Simulation summary

Q: What does r2SCAN meta-GGA give for an O atom (bonded to 3 Ga; 2.92 Å from the defect) at an O vacancy holding one H (charge -1; as H on metal; the missing O was bonded to 1 In and 2 Ga; nearest metals Ga at 1.7 Å, In at 2.0 Å, Ga at 3.0 Å, Ga at 3.5 Å and Ga at 3.5 Å) in amorphous In-Ga oxide (In:Ga = 1:1) (remark: not checked against measurements; a learned potential made the glass; it may ionize in a larger cell; metals trap two of the electrons, and in HSE06 such forms are almost never as stable as charge +1; includes a lasting rearrangement of the glass; without the cell's charged background, about 0.2 eV higher per unit of positive charge; with the core hole its sign may differ)?
A: The initial-state O 1s binding-energy shift (relative to its element's mean in the defect-free film) is 0.33 eV and the initial-state O 1s binding-energy shift (relative to the same atom without the defect) is 0.32 eV.

Q: What does r2SCAN meta-GGA give for an O atom (bonded to 3 In and 1 Ga; 2.90 Å from the defect) at interstitial H (charge -1; as a hydroxyl; nearest metals In at 2.6 Å, In at 2.8 Å, In at 2.8 Å, In at 2.8 Å and Ga at 2.8 Å) in In-Ga-O in the amorphous phase (In:Ga at. ratio 2:1) (remark: not checked against measurements; a learned potential made the glass; metals trap two of the electrons, and in HSE06 such forms are almost never as stable as charge +1; includes a lasting rearrangement of the glass; without the cell's charged background, about 0.2 eV higher per unit of positive charge; with the core hole its sign may differ)?
A: The initial-state O 1s binding-energy shift (relative to its element's mean in the defect-free film) is -0.18 eV and the initial-state O 1s binding-energy shift (relative to the same atom without the defect) is -0.35 eV.

Task: estimate the r2SCAN meta-GGA result for an O atom (bonded to 2 Ga and 1 Zn; 2.80 Å from the defect) at an O vacancy holding one H (charge +1; as H on metal; the missing O was bonded to 3 Ga; nearest metals Ga at 1.7 Å, Ga at 2.3 Å, Ga at 2.5 Å, Ga at 2.9 Å and Ga at 3.3 Å) in Ga-Zn-O in the amorphous phase (Ga:Zn at. ratio 5:1) (remark: not checked against measurements; a learned potential made the glass; without the cell's charged background, about 0.2 eV higher per unit of positive charge; with the core hole its sign may differ).
Answer: initial-state O 1s binding-energy shift (relative to its element's mean in the defect-free film) -0.43 eV and initial-state O 1s binding-energy shift (relative to the same atom without the defect) -0.14 eV

Task: estimate the r2SCAN meta-GGA result for an O atom (bonded to 1 In, 1 Ga and 1 Zn; 3.73 Å from the defect) at interstitial H (charge +1; as a hydroxyl; nearest metals Ga at 2.3 Å, In at 2.6 Å, Ga at 2.8 Å, Ga at 2.8 Å and Ga at 2.9 Å) in amorphous In-Ga-Zn-O (In:Ga:Zn = 1:2:1) (remark: not checked against measurements; a learned potential made the glass; without the cell's charged background, about 0.2 eV higher per unit of positive charge; with the core hole its sign may differ).
Answer: initial-state O 1s binding-energy shift (relative to its element's mean in the defect-free film) -0.51 eV and initial-state O 1s binding-energy shift (relative to the same atom without the defect) 0.18 eV

Task: estimate the r2SCAN meta-GGA result for an O atom (bonded to 3 Ga; 3.60 Å from the defect) at interstitial H (charge -1; as a hydroxyl; nearest metals In at 2.3 Å, Ga at 2.5 Å, Ga at 2.6 Å, Ga at 2.7 Å and Zn at 3.0 Å) in amorphous In-Ga-Zn oxide (In:Ga:Zn = 2:3:1) (remark: not checked against measurements; a learned potential made the glass; metals trap two of the electrons, and in HSE06 such forms are almost never as stable as charge +1; includes a lasting rearrangement of the glass; without the cell's charged background, about 0.2 eV higher per unit of positive charge; with the core hole its sign may differ).
Answer: initial-state O 1s binding-energy shift (relative to its element's mean in the defect-free film) -0.17 eV and initial-state O 1s binding-energy shift (relative to the same atom without the defect) -0.35 eV

Task: estimate the r2SCAN meta-GGA result for an O atom (bonded to 3 Ga; to 2 Ga without the defect; 2.74 Å from the defect) at an O vacancy holding one H (charge +1; as H on metal; the missing O was bonded to 3 Ga; nearest metals Ga at 1.7 Å, Ga at 1.9 Å, Ga at 2.4 Å, Ga at 3.6 Å and Ga at 3.8 Å) in amorphous In-Ga-Zn-O (In:Ga:Zn = 1:4:1) (remark: not checked against measurements; a learned potential made the glass; without the cell's charged background, about 0.2 eV higher per unit of positive charge; with the core hole its sign may differ).
Answer: initial-state O 1s binding-energy shift (relative to its element's mean in the defect-free film) 0.35 eV and initial-state O 1s binding-energy shift (relative to the same atom without the defect) 0.47 eV

Task: estimate the r2SCAN meta-GGA result for an O atom (bonded to 3 Ga; 3.19 Å from the defect) at interstitial H (charge +1; as a hydroxyl; nearest metals Ga at 2.2 Å, Ga at 2.4 Å, Ga at 2.5 Å, In at 2.9 Å and Ga at 3.3 Å) in amorphous In-Ga oxide (In:Ga = 1:2) (remark: not checked against measurements; a learned potential made the glass; without the cell's charged background, about 0.2 eV higher per unit of positive charge; with the core hole its sign may differ).
Answer: initial-state O 1s binding-energy shift (relative to its element's mean in the defect-free film) 0.08 eV and initial-state O 1s binding-energy shift (relative to the same atom without the defect) -0.14 eV

Task: estimate the r2SCAN meta-GGA result for an O atom (bonded to 3 In and 1 Zn; 3.85 Å from the defect) at interstitial H (charge +1; as a hydroxyl; nearest metals In at 2.7 Å, In at 2.8 Å, Zn at 2.8 Å, In at 2.9 Å and In at 3.1 Å) in In-Zn-O in the amorphous phase (In:Zn at. ratio 2:1) (remark: not checked against measurements; a learned potential made the glass; without the cell's charged background, about 0.2 eV higher per unit of positive charge; with the core hole its sign may differ).
Answer: initial-state O 1s binding-energy shift (relative to its element's mean in the defect-free film) 0.19 eV and initial-state O 1s binding-energy shift (relative to the same atom without the defect) 0.05 eV

Task: estimate the r2SCAN meta-GGA result for an O atom (bonded to 2 In and 1 Ga; 3.15 Å from the defect) at interstitial H (charge -1; as a hydroxyl; nearest metals Ga at 2.5 Å, Ga at 2.6 Å, Ga at 2.6 Å, In at 2.8 Å and In at 2.8 Å) in amorphous In-Ga-Zn-O (In:Ga:Zn = 3:2:1) (remark: not checked against measurements; a learned potential made the glass; it may ionize in a larger cell; metals trap two of the electrons, and in HSE06 such forms are almost never as stable as charge +1; includes a lasting rearrangement of the glass; without the cell's charged background, about 0.2 eV higher per unit of positive charge; with the core hole its sign may differ).
Answer: initial-state O 1s binding-energy shift (relative to its element's mean in the defect-free film) -0.21 eV and initial-state O 1s binding-energy shift (relative to the same atom without the defect) 0.17 eV

Q: What does r2SCAN meta-GGA give for an O atom (bonded to 1 In and 2 Ga; to 2 In and 2 Ga without the defect; 3.03 Å from the defect) at an O vacancy (charge +2; the missing O was bonded to 1 In, 1 Ga and 1 Zn; nearest metals Zn at 1.8 Å, Ga at 2.0 Å, In at 2.6 Å, In at 3.3 Å and In at 3.4 Å) in amorphous In-Ga-Zn-O (In:Ga:Zn = 3:1:2) (remark: not checked against measurements; a learned potential made the glass; the structure isn't a minimum in HSE06; without the cell's charged background, about 0.2 eV higher per unit of positive charge; with the core hole its sign may differ)?
A: The initial-state O 1s binding-energy shift (relative to its element's mean in the defect-free film) is 0.19 eV and the initial-state O 1s binding-energy shift (relative to the same atom without the defect) is -0.19 eV.

Q: What does r2SCAN meta-GGA give for an O atom (bonded to 4 In; 3.64 Å from the defect) at an O vacancy holding one H (charge -1; as H on metal; the missing O was bonded to 3 In and 1 Ga; nearest metals In at 1.9 Å, In at 2.0 Å, Ga at 2.1 Å, In at 2.7 Å and Ga at 3.7 Å) in In-Ga-O in the amorphous phase (In:Ga at. ratio 3:1) (remark: not checked against measurements; a learned potential made the glass; it may ionize in a larger cell; metals trap two of the electrons, and in HSE06 such forms are almost never as stable as charge +1; without the cell's charged background, about 0.2 eV higher per unit of positive charge; with the core hole its sign may differ)?
A: The initial-state O 1s binding-energy shift (relative to its element's mean in the defect-free film) is -0.05 eV and the initial-state O 1s binding-energy shift (relative to the same atom without the defect) is -0.18 eV.

Task: estimate the r2SCAN meta-GGA result for an O atom (bonded to 1 In, 1 Ga and 2 Zn; 3.70 Å from the defect) at interstitial H (charge +1; as a hydroxyl; nearest metals Zn at 2.5 Å, In at 2.7 Å, Zn at 2.7 Å, In at 2.8 Å and In at 3.5 Å) in amorphous In-Ga-Zn-O (In:Ga:Zn = 2:1:2) (remark: not checked against measurements; a learned potential made the glass; includes a lasting rearrangement of the glass; without the cell's charged background, about 0.2 eV higher per unit of positive charge; with the core hole its sign may differ).
Answer: initial-state O 1s binding-energy shift (relative to its element's mean in the defect-free film) 0.36 eV and initial-state O 1s binding-energy shift (relative to the same atom without the defect) -0.06 eV

Task: estimate the r2SCAN meta-GGA result for an O atom (bonded to 1 Ga and 3 Zn; 3.51 Å from the defect) at interstitial H (charge +1; as a hydroxyl; nearest metals Ga at 2.4 Å, Zn at 2.4 Å, Zn at 2.5 Å, Ga at 2.6 Å and Zn at 2.7 Å) in amorphous Ga-Zn oxide (Ga:Zn = 1:5) (remark: not checked against measurements; a learned potential made the glass; without the cell's charged background, about 0.2 eV higher per unit of positive charge; with the core hole its sign may differ).
Answer: initial-state O 1s binding-energy shift (relative to its element's mean in the defect-free film) 0.74 eV and initial-state O 1s binding-energy shift (relative to the same atom without the defect) 0.12 eV

Task: estimate the r2SCAN meta-GGA result for an O atom (bonded to 4 In; 2.67 Å from the defect) at an O vacancy holding one H (charge -1; as H on metal; the missing O was bonded to 4 In; nearest metals In at 1.8 Å, In at 2.1 Å, In at 2.5 Å, In at 2.5 Å and Ga at 3.4 Å) in amorphous In-Ga-Zn-O (In:Ga:Zn = 4:1:1) (remark: not checked against measurements; a learned potential made the glass; it may ionize in a larger cell; metals trap two of the electrons, and in HSE06 such forms are almost never as stable as charge +1; without the cell's charged background, about 0.2 eV higher per unit of positive charge; with the core hole its sign may differ).
Answer: initial-state O 1s binding-energy shift (relative to its element's mean in the defect-free film) 0.09 eV and initial-state O 1s binding-energy shift (relative to the same atom without the defect) 0.14 eV

Task: estimate the r2SCAN meta-GGA result for an O atom (bonded to 1 In and 3 Zn; 2.78 Å from the defect) at an O vacancy (charge 0; the missing O was bonded to 1 In and 3 Zn; nearest metals Zn at 1.5 Å, Zn at 1.5 Å, In at 2.1 Å, Zn at 2.5 Å and Zn at 3.0 Å) in In-Zn-O in the amorphous phase (In:Zn at. ratio 1:3) (remark: not checked against measurements; a learned potential made the glass; it may ionize in a larger cell; with the core hole its sign may differ).
Answer: initial-state O 1s binding-energy shift (relative to its element's mean in the defect-free film) 0.28 eV and initial-state O 1s binding-energy shift (relative to the same atom without the defect) 0.14 eV